compound  space group  system  theory  remark  result
orthorhombic TiSi2  Fddd  freestanding 1.07-nm-thick (001)-oriented thin film, slab of 5 atomic planes plus an ordered array of 5.1 hydrogen adatoms per nm² on the upper face, indexed with a shortest and c longest  PBEsol on rescaled r2SCAN geometries  -  density of states at the Fermi energy per conductor atom 0.425 states/(eV atom)
Si2Cl6 on clean Ru(0001)  -  coverage 0.99 per nm², reacted: split into SiCl (on Ru), 3 × Cl (on Ru) and SiCl2 (on Ru), 1 Si-Si and 3 Si-Cl bonds opened  vdW-DF2  the same calculation in r2SCAN+rVV10 missed its lab check; other products may be lower  ΔE_ads, reactive, from the gas phase (exothermic < 0) -4.42 eV